Simulation summary

compound	space group	theory	result	experiment
Fe$_{6}$LiGe$_{6}$	P6/mmm	r²SCAN	density ρ 7.31 g cm⁻³; formation energy ΔE$_{cp}$ relative to the most competing phases -1 meV atom⁻¹; cohesive energy 4.16 eV atom⁻¹; N(E$_{F}$) 0.38 per eV per atom	density 7.21 g/cm³ (hexagonal, directly measured, not X-ray density)
Zn$_{3}$Na$_{2}$K$_{2}$F$_{10}$	I4/mmm	r²SCAN	density ρ 3.78 g cm⁻³; formation energy ΔE$_{cp}$ relative to the most competing phases 29 meV atom⁻¹; cohesive energy 3.80 eV atom⁻¹	-
BaTiS3	P63mc	r²SCAN	density ρ 3.99 g cm⁻³; cohesive energy 5.06 eV atom⁻¹	-
MnK$_{2}$P	P4/nmm	r²SCAN	density ρ 1.77 g cm⁻³; formation energy ΔE$_{cp}$ relative to the most competing phases 39 meV atom⁻¹; cohesive energy 2.56 eV atom⁻¹; N(E$_{F}$) 0.43 per eV per atom	-
LiBaSb	P63/mmc	r2SCAN+rVV10	density ρ 4.66 g cm⁻³; formation energy ΔE$_{cp}$ relative to the most competing phases -69 meV atom⁻¹; cohesive energy 3.36 eV atom⁻¹	-
AgRb$_{2}$F$_{6}$	I4/mmm	r²SCAN	density ρ 4.12 g cm⁻³; cohesive energy 3.08 eV atom⁻¹	-
InAu$_{2}$Y$_{2}$	P4/mbm	GGA-PBE	density ρ 9.57 g cm⁻³; formation energy ΔE$_{cp}$ relative to the most competing phases -13 meV atom⁻¹; cohesive energy 4.19 eV atom⁻¹; N(E$_{F}$) 0.69 per eV per atom	-
CrLiNaO$_{4}$	Cmcm	r²SCAN	density ρ 2.80 g cm⁻³; formation energy ΔE$_{cp}$ relative to the most competing phases 11 meV atom⁻¹; cohesive energy 4.59 eV atom⁻¹	-
In$_{3}$Au$_{2}$Sb	I$\bar{4}$2d	r²SCAN	density ρ 9.38 g cm⁻³; formation energy ΔE$_{cp}$ relative to the most competing phases 255 meV atom⁻¹; cohesive energy 2.77 eV atom⁻¹; N(E$_{F}$) 0.37 per eV per atom	-
ErSeI	Pmmn	GGA-PBE	density ρ 5.16 g cm⁻³; formation energy ΔE$_{cp}$ relative to the most competing phases -16 meV atom⁻¹	-
half-Heusler NbRuSb	F-43m	optB86b-vdW	density ρ 8.98 g cm⁻³; formation energy ΔE$_{cp}$ relative to the most competing phases -129 meV atom⁻¹	-
MoWOBr$_{3}$Cl$_{4}$	P1	r2SCAN+rVV10	density ρ 3.98 g cm⁻³; formation energy ΔE$_{cp}$ relative to the most competing phases 22 meV atom⁻¹; cohesive energy 3.84 eV atom⁻¹	-